We ran HSE06 on monoclinic Pb3GeO5 (P21) and found that its largest principal value of the lattice thermal conductivity tensor at room temperature (HSE06, phonon BTE) is 0.88 W m-1 K-1. We ran HSE06 on rhombohedral Zn3Al2SeS5 (R3) and found that its largest principal value of the lattice thermal conductivity tensor at room temperature (HSE06, phonon BTE) is 9.18 W m-1 K-1. We ran HSE06 on Mg2TaN3 (Cmc21) and found that its largest principal value of the lattice thermal conductivity tensor at room temperature (HSE06, phonon BTE) is 36.09 W m-1 K-1. We ran HSE06 on orthorhombic CuZn3InS5 (C2221) (temperature: 300) and found that its largest principal value of the lattice thermal conductivity tensor at room temperature (HSE06, phonon BTE) is 13.31 W m-1 K-1, its HSE06-BTE average κ_lat at room temperature with no isotope scattering is 12.35 W m-1 K-1, its 4ph share of heat-carrying phonon scattering at room temperature in HSE06 is 15.6 %, its phonon mean free path at 50% cumulative lattice thermal conductivity at room temperature (BTE, HSE06) is 283.3 nm, its phonon thermal conductivity along a at room temperature from the BTE with HSE06 force constants is 12.55 W m-1 K-1 and its BTE-calculated LTC along the b axis at room temperature using HSE06 is 10.74 W m-1 K-1. We ran HSE06 on trigonal Lu2O2(CN2) (P-3m1) (temperature: 300) and found that its largest principal value of the lattice thermal conductivity tensor at room temperature (HSE06, phonon BTE) is 6.84 W m-1 K-1, its HSE06-BTE average κ_lat at room temperature with no isotope scattering is 6.39 W m-1 K-1, its proportion of heat-carrying phonon scattering due to 4-phonon interactions at room temperature (Peierls-Boltzmann equation, HSE06 hybrid functional) is 13.8 %, its phonon mean free path at 50% cumulative lattice thermal conductivity at room temperature (BTE, HSE06) is 21.4 nm, its phonon thermal conductivity along a at room temperature from the BTE with HSE06 force constants is 6.84 W m-1 K-1 and its BTE-calculated LTC along the b axis at room temperature using HSE06 is 6.84 W m-1 K-1. When rhombohedral Sr2Hf7O16 (R-3) is calculated with HSE06, the largest principal value of the lattice thermal conductivity tensor at room temperature (HSE06, phonon BTE) is 6.29 W m-1 K-1. We ran HSE06 on orthorhombic Sn3Se4 (Pbam) (temperature: 300) (remark: k-mesh untested) and found that its largest principal value of the lattice thermal conductivity tensor at room temperature (HSE06, phonon BTE) is 2.40 W m-1 K-1, its HSE06-BTE average κ_lat at room temperature with no isotope scattering is 1.56 W m-1 K-1, its phonon thermal conductivity along a at room temperature from the BTE with HSE06 force constants is 0.89 W m-1 K-1, its BTE-calculated LTC along the b axis at room temperature using HSE06 is 1.33 W m-1 K-1 and its lattice thermal cond. κ_latt ∥ c (T = 300 K, HSE06, Boltzmann eq.) is 2.40 W m-1 K-1. We ran HSE06 on trigonal Cs2PtC2 (P-3m1) and found that its largest principal value of the lattice thermal conductivity tensor at room temperature (HSE06, phonon BTE) is 15.59 W m-1 K-1 and its κ_L enhancement of the isotopically pure crystal over natural abundance at room temperature in HSE06 is 0.5 %. We ran HSE06 on hexagonal AcN (P63mc) and found that its largest principal value of the lattice thermal conductivity tensor at room temperature (HSE06, phonon BTE) is 40.79 W m-1 K-1. When LiAlSe2 (I-42d) is calculated with HSE06, the largest principal value of the lattice thermal conductivity tensor at room temperature (HSE06, phonon BTE) is 14.43 W m-1 K-1. We ran HSE06+D3 on rhombohedral SnP2S6 (R3) (temperature: 300) and found that its largest principal value of the lattice thermal conductivity tensor at room temperature (HSE06, phonon BTE) is 7.40 W m-1 K-1, its HSE06-BTE average κ_lat at room temperature with no isotope scattering is 5.58 W m-1 K-1, its proportion of heat-carrying phonon scattering due to 4-phonon interactions at room temperature (Peierls-Boltzmann equation, HSE06 hybrid functional) is 6.1 %, its phonon mean free path at 50% cumulative lattice thermal conductivity at room temperature (BTE, HSE06) is 77.6 nm, its phonon thermal conductivity along a at room temperature from the BTE with HSE06 force constants is 7.40 W m-1 K-1 and its BTE-calculated LTC along the b axis at room temperature using HSE06 is 7.40 W m-1 K-1. We ran HSE06 on hexagonal BaCa2Y6O12 (P-6) and found that its largest principal value of the lattice thermal conductivity tensor at room temperature (HSE06, phonon BTE) is 5.01 W m-1 K-1. We ran HSE06 on Zn4OTe3 (P-43m) and found that its largest principal value of the lattice thermal conductivity tensor at room temperature (HSE06, phonon BTE) is 3.06 W m-1 K-1. When monoclinic K3Cd2SbO6 (C2/m) is calculated with HSE06, the largest principal value of the lattice thermal conductivity tensor at room temperature (HSE06, phonon BTE) is 3.93 W m-1 K-1. We ran HSE06 on orthorhombic Mg2VN3 (Cmc21) (temperature: 300) and found that its largest principal value of the lattice thermal conductivity tensor at room temperature (HSE06, phonon BTE) is 36.60 W m-1 K-1, its HSE06-BTE average κ_lat at room temperature with no isotope scattering is 34.85 W m-1 K-1, its proportion of heat-carrying phonon scattering due to 4-phonon interactions at room temperature (Peierls-Boltzmann equation, HSE06 hybrid functional) is 3.1 %, its phonon mean free path at 50% cumulative lattice thermal conductivity at room temperature (BTE, HSE06) is 86.5 nm, its phonon thermal conductivity along a at room temperature from the BTE with HSE06 force constants is 29.67 W m-1 K-1 and its BTE-calculated LTC along the b axis at room temperature using HSE06 is 35.36 W m-1 K-1. We ran HSE06 on trigonal GaAlN2 (P3m1) and found that its largest principal value of the lattice thermal conductivity tensor at room temperature (HSE06, phonon BTE) is 215.16 W m-1 K-1. We ran HSE06 on monoclinic BaAuO2 (C2/m) (temperature: 300) and found that its largest principal value of the lattice thermal conductivity tensor at room temperature (HSE06, phonon BTE) is 5.48 W m-1 K-1, its HSE06-BTE average κ_lat at room temperature with no isotope scattering is 3.63 W m-1 K-1, its proportion of heat-carrying phonon scattering due to 4-phonon interactions at room temperature (Peierls-Boltzmann equation, HSE06 hybrid functional) is 9.5 %, its phonon mean free path at 50% cumulative lattice thermal conductivity at room temperature (BTE, HSE06) is 13.2 nm, its phonon thermal conductivity along a at room temperature from the BTE with HSE06 force constants is 5.46 W m-1 K-1 and its BTE-calculated LTC along the b axis at room temperature using HSE06 is 2.50 W m-1 K-1. When orthorhombic CaFeOSe (Pnma) (temperature: 300) is calculated with HSE06 (remark: without scattering by spins), the largest principal value of the lattice thermal conductivity tensor at room temperature (HSE06, phonon BTE) is 6.12 W m-1 K-1, the HSE06-BTE average κ_lat at room temperature with no isotope scattering is 5.59 W m-1 K-1, the phonon thermal conductivity along a at room temperature from the BTE with HSE06 force constants is 6.03 W m-1 K-1, the BTE-calculated LTC along the b axis at room temperature using HSE06 is 6.12 W m-1 K-1 and the lattice thermal cond. κ_latt ∥ c (T = 300 K, HSE06, Boltzmann eq.) is 4.42 W m-1 K-1. We ran HSE06 on rhombohedral KYO2 (R-3m) and found that its largest principal value of the lattice thermal conductivity tensor at room temperature (HSE06, phonon BTE) is 10.78 W m-1 K-1. We ran HSE06 on tetragonal SrZnAsF (P4/nmm) and found that its largest principal value of the lattice thermal conductivity tensor at room temperature (HSE06, phonon BTE) is 4.47 W m-1 K-1. When cubic Ti(CO3)2 (Pa-3) (temperature: 300) is calculated with HSE06, the largest principal value of the lattice thermal conductivity tensor at room temperature (HSE06, phonon BTE) is 1.40 W m-1 K-1, the HSE06-BTE average κ_lat at room temperature with no isotope scattering is 1.40 W m-1 K-1, the proportion of heat-carrying phonon scattering due to 4-phonon interactions at room temperature (Peierls-Boltzmann equation, HSE06 hybrid functional) is 32.3 %, the phonon mean free path at 50% cumulative lattice thermal conductivity at room temperature (BTE, HSE06) is 2.5 nm, the phonon thermal conductivity along a at room temperature from the BTE with HSE06 force constants is 1.40 W m-1 K-1 and the BTE-calculated LTC along the b axis at room temperature using HSE06 is 1.40 W m-1 K-1. We ran HSE06 on orthorhombic LaBO3 (Pnma) and found that its largest principal value of the lattice thermal conductivity tensor at room temperature (HSE06, phonon BTE) is 3.20 W m-1 K-1. We ran HSE06 on triclinic In5SnSb3Te (P1) (temperature: 300) (remark: k-mesh untested) and found that its largest principal value of the lattice thermal conductivity tensor at room temperature (HSE06, phonon BTE) is 6.00 W m-1 K-1, its HSE06-BTE average κ_lat at room temperature with no isotope scattering is 5.95 W m-1 K-1, its phonon thermal conductivity along a at room temperature from the BTE with HSE06 force constants is 5.89 W m-1 K-1, its BTE-calculated LTC along the b axis at room temperature using HSE06 is 5.96 W m-1 K-1 and its lattice thermal cond. κ_latt ∥ c (T = 300 K, HSE06, Boltzmann eq.) is 5.89 W m-1 K-1. We ran HSE06 on tetragonal Zn2SiS4 (I-4) (temperature: 300) and found that its largest principal value of the lattice thermal conductivity tensor at room temperature (HSE06, phonon BTE) is 10.86 W m-1 K-1, its HSE06-BTE average κ_lat at room temperature with no isotope scattering is 11.00 W m-1 K-1, its proportion of heat-carrying phonon scattering due to 4-phonon interactions at room temperature (Peierls-Boltzmann equation, HSE06 hybrid functional) is 6.5 %, its phonon mean free path at 50% cumulative lattice thermal conductivity at room temperature (BTE, HSE06) is 208.3 nm, its phonon thermal conductivity along a at room temperature from the BTE with HSE06 force constants is 10.86 W m-1 K-1 and its BTE-calculated LTC along the b axis at room temperature using HSE06 is 10.86 W m-1 K-1. When Mg3Ga2S6 (R3) (temperature: 300) is calculated with HSE06, the largest principal value of the lattice thermal conductivity tensor at room temperature (HSE06, phonon BTE) is 6.35 W m-1 K-1, the HSE06-BTE average κ_lat at room temperature with no isotope scattering is 6.35 W m-1 K-1, the proportion of heat-carrying phonon scattering due to 4-phonon interactions at room temperature (Peierls-Boltzmann equation, HSE06 hybrid functional) is 8.0 %, the phonon mean free path at 50% cumulative lattice thermal conductivity at room temperature (BTE, HSE06) is 102.3 nm, the phonon thermal conductivity along a at room temperature from the BTE with HSE06 force constants is 6.35 W m-1 K-1 and the BTE-calculated LTC along the b axis at room temperature using HSE06 is 6.35 W m-1 K-1. We ran HSE06 on tetragonal CuInGeSe4 (I-4) and found that its largest principal value of the lattice thermal conductivity tensor at room temperature (HSE06, phonon BTE) is 6.61 W m-1 K-1. When rhombohedral HgGa4As4Se (R3m) (temperature: 300) is calculated with HSE06, the largest principal value of the lattice thermal conductivity tensor at room temperature (HSE06, phonon BTE) is 7.46 W m-1 K-1, the HSE06-BTE average κ_lat at room temperature with no isotope scattering is 5.83 W m-1 K-1, the proportion of heat-carrying phonon scattering due to 4-phonon interactions at room temperature (Peierls-Boltzmann equation, HSE06 hybrid functional) is 17.4 %, the phonon mean free path at 50% cumulative lattice thermal conductivity at room temperature (BTE, HSE06) is 28.6 nm, the phonon thermal conductivity along a at room temperature from the BTE with HSE06 force constants is 7.46 W m-1 K-1 and the BTE-calculated LTC along the b axis at room temperature using HSE06 is 7.46 W m-1 K-1. We ran HSE06+D3 on rhombohedral AlGeTe (R-3m) (temperature: 300) and found that its largest principal value of the lattice thermal conductivity tensor at room temperature (HSE06, phonon BTE) is 25.04 W m-1 K-1, its HSE06-BTE average κ_lat at room temperature with no isotope scattering is 20.05 W m-1 K-1, its proportion of heat-carrying phonon scattering due to 4-phonon interactions at room temperature (Peierls-Boltzmann equation, HSE06 hybrid functional) is 10.2 %, its phonon mean free path at 50% cumulative lattice thermal conductivity at room temperature (BTE, HSE06) is 84.2 nm, its phonon thermal conductivity along a at room temperature from the BTE with HSE06 force constants is 25.04 W m-1 K-1 and its BTE-calculated LTC along the b axis at room temperature using HSE06 is 25.04 W m-1 K-1. We ran HSE06 on tetragonal Al2GeTe (I-42d) and found that its largest principal value of the lattice thermal conductivity tensor at room temperature (HSE06, phonon BTE) is 23.01 W m-1 K-1. When Nd2MgNiO6 (P21/c) (temperature: 300) is calculated with HSE06, the largest principal value of the lattice thermal conductivity tensor at room temperature (HSE06, phonon BTE) is 6.10 W m-1 K-1, the HSE06-BTE average κ_lat at room temperature with no isotope scattering is 5.57 W m-1 K-1, the proportion of heat-carrying phonon scattering due to 4-phonon interactions at room temperature (Peierls-Boltzmann equation, HSE06 hybrid functional) is 4.5 %, the phonon mean free path at 50% cumulative lattice thermal conductivity at room temperature (BTE, HSE06) is 78.1 nm, the phonon thermal conductivity along a at room temperature from the BTE with HSE06 force constants is 6.07 W m-1 K-1 and the BTE-calculated LTC along the b axis at room temperature using HSE06 is 5.10 W m-1 K-1. We ran HSE06 on tetragonal CdBeSe2 (I-42d) (temperature: 300) and found that its largest principal value of the lattice thermal conductivity tensor at room temperature (HSE06, phonon BTE) is 8.18 W m-1 K-1, its HSE06-BTE average κ_lat at room temperature with no isotope scattering is 8.00 W m-1 K-1, its proportion of heat-carrying phonon scattering due to 4-phonon interactions at room temperature (Peierls-Boltzmann equation, HSE06 hybrid functional) is 9.0 %, its phonon mean free path at 50% cumulative lattice thermal conductivity at room temperature (BTE, HSE06) is 178.4 nm, its phonon thermal conductivity along a at room temperature from the BTE with HSE06 force constants is 8.18 W m-1 K-1 and its BTE-calculated LTC along the b axis at room temperature using HSE06 is 8.18 W m-1 K-1. We ran HSE06 on monoclinic CuMgInTe3 (Cm) and found that its largest principal value of the lattice thermal conductivity tensor at room temperature (HSE06, phonon BTE) is 6.98 W m-1 K-1 and its κ_L enhancement of the isotopically pure crystal over natural abundance at room temperature in HSE06 is 1.53 %.